Calculated properties

Crystal  Space group  Case  Method  Remark  Result
TiPtNi3Al5  P1  neutral nickel vacancy defect (next to 8 Al, 2 Ni and 2 Pt), 30-site supercell  r2SCAN  -  average outward displacement of the defect's nearest neighbors -0.018 Å; maximum host-atom displacement 0.158 Å
Cs3KAu2P2  Pm  neutral phosphorus vacancy defect (site 1 of 2), 32-site supercell  r2SCAN  -  average outward displacement of the defect's nearest neighbors -0.133 Å; maximum host-atom displacement 0.345 Å
Mn2Pt9Pd  P4/mmm  neutral palladium vacancy defect, 48-site supercell  r2SCAN  -  average outward displacement of the defect's nearest neighbors -0.057 Å; maximum host-atom displacement 0.059 Å
CuSnAsS4  Imma  neutral copper antisite on the tin site, 28-site supercell  r2SCAN  -  average outward displacement of the defect's nearest neighbors -0.110 Å; maximum host-atom displacement 0.196 Å
NbWSe3Te  P3m1  neutral tellurium vacancy defect (site 2 of 2), 48-site supercell  r2SCAN+rVV10  -  average outward displacement of the defect's nearest neighbors -0.224 Å; maximum host-atom displacement 0.269 Å
CuCd2InSe4  Cm  neutral copper antisite on the cadmium site (site 1 of 2), 32-site supercell  r2SCAN  -  average outward displacement of the defect's nearest neighbors -0.194 Å; maximum host-atom displacement 0.206 Å
Zn7S3Te4  Imm2  neutral sulfur vacancy defect (site 2 of 2), 28-site supercell  HSE06  -  average outward displacement of the defect's nearest neighbors -0.013 Å; maximum host-atom displacement 0.561 Å
Mg2Pt5Sb  Pbam  neutral magnesium antisite on the antimony site, 32-site supercell  r2SCAN  -  average outward displacement of the defect's nearest neighbors -0.032 Å; maximum host-atom displacement 0.070 Å
Sr2AgZn  P4/mmm  neutral silver vacancy defect, 32-site supercell  r2SCAN  -  average outward displacement of the defect's nearest neighbors 0.025 Å; maximum host-atom displacement 0.025 Å
Au4InSi  P-1  neutral gold vacancy defect (site 4 of 4), 36-site supercell  PBEsol  doubtful: the result may have an error that comes from the set-up or the analysis  average outward displacement of the defect's nearest neighbors -0.080 Å
Sr3AlO4H  I4/mcm  neutral strontium vacancy defect (10-fold site), 36-site supercell  r2SCAN  -  average outward displacement of the defect's nearest neighbors 0.199 Å; maximum host-atom displacement 0.224 Å
LiFeTi2O6  R3  neutral oxygen vacancy defect (site 2 of 2), 40-site supercell  r2SCAN  not the ground state  average outward displacement of the defect's nearest neighbors 0.179 Å; maximum host-atom displacement 0.350 Å
YbRu2Si2  I4/mmm  neutral ruthenium vacancy defect, 25-site supercell  r2SCAN  -  average outward displacement of the defect's nearest neighbors -0.023 Å; maximum host-atom displacement 0.052 Å
CrIr2Rh  P4/mmm  neutral iridium antisite on the chromium site, 32-site supercell  r2SCAN  -  average outward displacement of the defect's nearest neighbors 0.002 Å; maximum host-atom displacement 0.021 Å
CaCuAs  P31m  neutral copper antisite on the arsenic site (next to 3 Ca and 6 Cu), 27-site supercell  r2SCAN  -  average outward displacement of the defect's nearest neighbors -0.088 Å; maximum host-atom displacement 0.129 Å
Sc2Ni2BiSb  R3m  neutral Ni-on-Sc antisite (10-fold site), 24-atom cell  r2SCAN  -  average outward displacement of the defect's nearest neighbors -0.015 Å; maximum host-atom displacement 0.113 Å
ZrCu5Al7  C2  neutral aluminum vacancy defect (next to 7 Al, 6 Cu and 1 Zr), 26-site supercell  r2SCAN  -  average outward displacement of the defect's nearest neighbors -0.015 Å; maximum host-atom displacement 0.060 Å
NbRh2Al  P4/mmm  neutral aluminum vacancy defect, 32-site supercell  r2SCAN  -  average outward displacement of the defect's nearest neighbors -0.014 Å; maximum host-atom displacement 0.056 Å
KCuH2  C2/m  neutral K vacancy, 32-atom cell  r2SCAN  -  average outward displacement of the defect's nearest neighbors 0.025 Å; maximum host-atom displacement 0.575 Å
BaSr3S4  P4/mmm  neutral Sr vacancy (site 2 of 2), 32-atom cell  r2SCAN  -  average outward displacement of the defect's nearest neighbors 0.172 Å; maximum host-atom displacement 0.320 Å
Ca2Pd3Au  R-3m  neutral calcium vacancy defect, 24-site supercell  r2SCAN  -  average outward displacement of the defect's nearest neighbors -0.068 Å; maximum host-atom displacement 0.675 Å
Ti2NbSn  Fm-3m  neutral niobium vacancy defect, 32-site supercell  r2SCAN  -  average outward displacement of the defect's nearest neighbors -0.040 Å; maximum host-atom displacement 0.040 Å
Mg3ZrIr4  P4/mmm  neutral zirconium vacancy defect, 32-site supercell  r2SCAN  -  average outward displacement of the defect's nearest neighbors -0.084 Å; maximum host-atom displacement 0.084 Å
MgPb3S4  R-3m  neutral S vacancy (next to 6 Pb), 32-atom cell  r2SCAN  -  average outward displacement of the defect's nearest neighbors -0.088 Å; maximum host-atom displacement 0.093 Å
InAuAs2  C2/m  neutral arsenic vacancy defect, 36-site supercell  PBEsol  -  average outward displacement of the defect's nearest neighbors -0.107 Å; maximum host-atom displacement 0.894 Å
Sc2IrCrO8  Cmmm  neutral Sc vacancy, 24-atom cell  r2SCAN  -  average outward displacement of the defect's nearest neighbors 0.195 Å; maximum host-atom displacement 0.629 Å
Pd5Al2  P-1  neutral palladium vacancy defect (13-fold site), 28-site supercell  r2SCAN  -  average outward displacement of the defect's nearest neighbors -0.037 Å; maximum host-atom displacement 0.171 Å
Ag2CuSn  P4/mmm  neutral copper antisite on the tin site, 32-site supercell  r2SCAN  -  average outward displacement of the defect's nearest neighbors -0.101 Å; maximum host-atom displacement 0.118 Å
Na2PbCdCl6  R3  neutral chlorine vacancy defect (site 1 of 2), 30-site supercell  r2SCAN  -  average outward displacement of the defect's nearest neighbors -0.050 Å; maximum host-atom displacement 0.478 Å
Rb2P3  Fmmm  neutral phosphorus vacancy defect (site 1 of 2), 30-site supercell  r2SCAN  -  average outward displacement of the defect's nearest neighbors -0.726 Å; maximum host-atom displacement 0.816 Å
Ca2AuNi3Ge4  P-4m2  neutral Au-on-Ni antisite (5-fold site), 30-atom cell  r2SCAN  -  average outward displacement of the defect's nearest neighbors 0.175 Å; maximum host-atom displacement 0.343 Å
GaAl5P3As3  Pmm2  neutral phosphorus vacancy defect (site 3 of 3), 24-site supercell  r2SCAN  -  average outward displacement of the defect's nearest neighbors -0.089 Å; maximum host-atom displacement 0.965 Å